DFT results

Na6Li2Co5MnW6O28 (Cm) by r2SCAN+U → shear modulus 21 GPa, Young's modulus 57 GPa